* gas-phase reaction SiMe2(OMe)2 + NH3 → SiMe(NH2)(OMe)2 + CH4: CCSD(T)//PBE0-D3(BJ) reaction enthalpy change, ΔH_rxn (298 K) -66.8 kJ mol⁻¹
* MoCl4 + SiH3N(CH3)2 → Mo(N(CH3)2)Cl3 + SiH3Cl (ligand exchange, gas phase): r2SCAN-D4//ωB97X-D3(BJ) (remark: not checked against measurements) enthalpy change from reactants to products at 298 K -29.1 kJ mol⁻¹
* the gas-phase reaction Sc(nPr)3 → ScH(nPr)2 + propene: ωB97M-V//PBE0-D3(BJ) (remark: not checked against measurements) reaction enthalpy change, ΔH_rxn (298 K) 105.0 kJ mol⁻¹, ΔrG (298 K, 1 bar) 54 kJ mol⁻¹, ΔrG (500 K, 1 bar) 17 kJ mol⁻¹, ΔrG (700 K, 1 bar) -20 kJ mol⁻¹
* gas-phase reaction V(nPr)4 → VH(nPr)3 + propene: r2SCAN-D4//PBE0-D3(BJ) (remark: not checked against measurements) reaction enthalpy change, ΔH_rxn (298 K) 128.6 kJ mol⁻¹
* gas-phase reaction Si(CH3)3(OCH3) + Si(OH)(OSiH3)3 → Si(OH)(CH3)3 + Si(OCH3)(OSiH3)3, second reactant: a molecular model of a lone silanol; surface modeled: silica: PBE0-D3(BJ)//ωB97X-D3(BJ) (remark: not checked against measurements) enthalpy change from reactants to products at 298 K -1.1 kJ mol⁻¹
* gas-phase reaction HfBr4 → HfBr3 + Br: r2SCAN-D4//PBE0-D3(BJ) (remark: not checked against measurements) molar enthalpy of reaction at 298 K 435.8 kJ mol⁻¹
* gas-phase reaction Al(CH3CH(CH2)CH3)2(EtCp) → Al(CH3CH(CH2)CH3)(EtCp)(CH3) + CH3CHCH2: ωB97M(2)//PBE0-D3(BJ) (remark: not checked against measurements) molar enthalpy of reaction at 298 K 83.7 kJ mol⁻¹
* reaction of MoOF4 with HI to form MoOF3I and HF in the gas phase: ωB97M-V//ωB97X-D3(BJ) (remark: this method missed its lab check on transition metals' reaction enthalpies) enthalpy change from reactants to products at 298 K 31.4 kJ mol⁻¹, ΔGr at 1 bar and 100 °C 27.9 kJ mol⁻¹, ΔGr at 1 bar and 200 °C 26.9 kJ mol⁻¹, ΔGr at 1 bar and 300 °C 26.0 kJ mol⁻¹, ΔGr at 1 bar and 400 °C 25.0 kJ mol⁻¹
* reaction of AlH(CH3)2 with CH3OH to form Al(CH3O)(CH3)2 and H2 in the gas phase: PBE0-D3(BJ)//ωB97X-D3(BJ) enthalpy change from reactants to products at 298 K -125.6 kJ mol⁻¹
* gas-phase reaction Mg(OEt)2 → Mg(OH)(OEt) + C2H4: r2SCAN-D4//PBE0-D3(BJ) (remark: not checked against measurements) reaction enthalpy change, ΔH_rxn (298 K) 59.6 kJ mol⁻¹
* the gas-phase reaction W(CH3)6 → W(CH2)(CH3)4 + CH4: PBE0-D3(BJ) (remark: not checked against measurements; a species has a lower, rearranged form) molar enthalpy of reaction at 298 K -0.5 kJ mol⁻¹, entropy change on reaction at a temperature of 298 K and a pressure of 1 bar 167 J/(mol K)
* gas-phase reaction HfCl4 + cyclo[OSiH2OSiH2] → Hf(OSiH2OSiH2Cl)Cl3, second reactant: a molecular model of a siloxane ring of two Si; surface modeled: silica: PW6B95-D3(BJ)//ωB97X-D3(BJ) (remark: not checked against measurements; the new group bends back onto the metal, which a surface may not allow) enthalpy change from reactants to products at 298 K -130.3 kJ mol⁻¹
* gas-phase reaction SiMe3Cl + NH3 → SiMe2Cl(NH2) + CH4: ωB97M-V//PBE0-D3(BJ) reaction enthalpy change, ΔH_rxn (298 K) -62.7 kJ mol⁻¹, ΔrG (298 K, 1 bar) -62 kJ mol⁻¹, ΔrG (500 K, 1 bar) -62 kJ mol⁻¹, ΔrG (700 K, 1 bar) -62 kJ mol⁻¹
* vapor-phase ligand metathesis of RhCl3 with AlH3 giving RhHCl2 and AlH2Cl: PW6B95-D3(BJ)//ωB97X-D3(BJ) (remark: not checked against measurements; a ground state's spin is unsure) enthalpy change from reactants to products at 298 K -179.7 kJ mol⁻¹
* gas-phase reaction La(OMe)3 + NH3 → La(NH2)(OMe)2 + MeOH: PBE0-D3(BJ) (remark: not checked against measurements) reaction enthalpy change, ΔH_rxn (298 K) 85.0 kJ mol⁻¹, reaction entropy at a temperature of 298 K and a pressure of 1 bar 13 J/(mol K)
* gas-phase reaction Rh(acac)3 + H2O → Rh(OH)(acac)2 + Hacac, acac: acetylacetonato: PBE0-D3(BJ) (remark: not checked against measurements) reaction enthalpy change, ΔH_rxn (298 K) 158.2 kJ mol⁻¹, reaction entropy at a temperature of 298 K and a pressure of 1 bar 77 J/(mol K)
* the gas-phase reaction C2H2 → CHC + H: ωB97M(2)//PBE0-D3(BJ) molar enthalpy of reaction at 298 K 565.8 kJ mol⁻¹
* gas-phase reaction Al(acac)(CH3)2 → Al(CH3)2 + acac, acac: acetylacetonate: CCSD(T)//PBE0-D3(BJ) (remark: not checked against measurements) molar enthalpy of reaction at 298 K 575.3 kJ mol⁻¹
* Ta((CH3)3CN)(N(CH3)2)3 + H2O → Ta((CH3)3CNH)(N(CH3)2)3(OH) (addition, gas phase): r2SCAN-D4//ωB97X-D3(BJ) (remark: not checked against measurements) enthalpy change from reactants to products at 298 K -98.2 kJ mol⁻¹
* gas-phase reaction Te(NEt2)2 → TeH(NEt2) + EtN=CHMe: ωB97M(2)//PBE0-D3(BJ) (remark: not checked against measurements) reaction enthalpy change, ΔH_rxn (298 K) 51.0 kJ mol⁻¹
* the gas-phase reaction GaCl2(O2CH) → GaHCl2 + CO2: r2SCAN-D4//PBE0-D3(BJ) (remark: not checked against measurements) reaction enthalpy change, ΔH_rxn (298 K) 72.6 kJ mol⁻¹
* gas-phase reaction Al(acac)Cl2 → AlCl2 + acac, acac: acetylacetonate: RPBE//PBE0-D3(BJ) (remark: not checked against measurements) molar enthalpy of reaction at 298 K 500.6 kJ mol⁻¹
* gas-phase reaction Al(CH3)2Cp → Al(CH3) + cyclo[CH(CH3)CHCHCHCH]: optB88-vdW//PBE0-D3(BJ) (remark: not checked against measurements) molar enthalpy of reaction at 298 K 210.8 kJ mol⁻¹
* gas-phase reaction In(dmap) + H2O → In(OH) + Hdmap, dmap: 1-dimethylamino-2-propoxo: PBE0-D3(BJ) (remark: not checked against measurements) reaction enthalpy change, ΔH_rxn (298 K) 35.0 kJ mol⁻¹, reaction entropy at a temperature of 298 K and a pressure of 1 bar 24 J/(mol K)